{"compound": "Mg6Pd3Sn", "space_group": "P4/mmm, #123", "method": "GGA-PBEsol", "magnetization M [Bohr magnetons per atom]": 0.00}
{"compound": "MoTe3O9", "space_group": "P21", "method": "r2SCAN+rVV10", "atomic volume [Å3/atom]": 14.4}